crystal, space group, functional, result
La3Y2Mg, "P4/mmm, no. 123", r2SCAN, log moment slope with log volume 1.81; hydrostatic bulk modulus 31.4 GPa
AuGe(PO4)2, "C2/m, no. 12", r2SCAN, density 5.29 g/cm³
InB3O6, "Ibam, no. 72", r2SCAN, shear modulus 60.8 GPa; Young's modulus 162 GPa; Poisson ratio 0.33; density 4.37 g/cm³; hydrostatic bulk modulus 155 GPa; universal anisotropy index 0.93
Cs2U3TaO12, C2/m, r2SCAN+U, bulk over shear modulus 1.69; longitudinal sound speed 4.73 km/s; transverse sound speed 2.72 km/s; mean sound speed 3.02 km/s; Debye temperature 340 K; minimum lattice thermal conductivity 0.81 W/(m K)
Mo6PtGe, "Pm-3, no. 200", r2SCAN, mean Bader charge (Mo) 0.34 e; mean Bader charge (Pt) -1.43 e; mean Bader charge (Ge) -0.63 e
Nb8Ge, "Fmmm, no. 69", r2SCAN, "electrons per atom (filled shells, Nb 4d) 4.2; band centre from the Fermi level (filled shells, Nb 4d) -1.80 eV; electrons per atom (filled shells, Ge 4s) 1.3; band centre from the Fermi level (filled shells, Ge 4s) -9.34 eV; electrons per atom (filled shells, Ge 4p) 2.9; band centre from the Fermi level (filled shells, Ge 4p) -3.50 eV"
CaTiSb(PO4)3, R3c, r2SCAN, mean Bader basin volume (Ca) 12.8 Å³; mean Bader basin volume (Ti) 7.1 Å³; mean Bader basin volume (Sb) 18.1 Å³; mean Bader basin volume (P) 2.8 Å³; mean Bader basin volume (O) 16.2 Å³
Y8NSe3S3, "R-3m, no. 166", r2SCAN, formation energy -1.93 eV/atom